Computed values

| Crystal | Symmetry | System | Method | Remark | Hole effective mass (harmonic mean over directions) [m_e] |
|---|---|---|---|---|---|
| rhombohedral Ge1 Hf1 O4 | R-3m | - | WC | - | 0.963 |
| monoclinic C1 Na2 O3 | C2/m | uniaxial strain ε = +1% along [001] | mBJ | doubtful | 4.227 |
| tetragonal Al2 La1 O6 Sc1 | P4/nbm | - | PBEsol | - | 2.107 |
| monoclinic Ge1 Mg1 O2 | P21/m | at the lattice parameters of SnMgO2 | PW91 | - | 1.109 |
| rhombohedral ordered Cd0.5Zn0.5GeO3 | R3 | at the lattice parameters of CdZnSn2O6 | PBEsol | doubtful | 1.961 |
| SnPbSTe | R3m | - | PBEsol | - | 0.302 |
| Mg2TiSiO6 | R3 | -1.2% uniaxial strain along [11-20] | PBEsol | doubtful | 1.911 |
| orthorhombic ordered AlP0.25As0.75 | Pmm2 | +0.75% (001) biaxial strain | r2SCAN+D3(BJ) | - | 0.289 |
| CsBa2Br5 | I4/mcm | - | LDA | doubtful | 2.529 |
| monoclinic ordered Sn0.25Ge0.75Se | Pm | uniaxial strain ε = -1% along [100] | rev-vdW-DF2 | doubtful | 0.378 |
| tetragonal Ba2 O6 Sn1 Ti1 | P4/mmm | - | LDA | doubtful | 1.125 |
| monoclinic ordered GeS0.25Se0.75 | Pm | +1.2% (001) biaxial strain | LDA | - | 0.505 |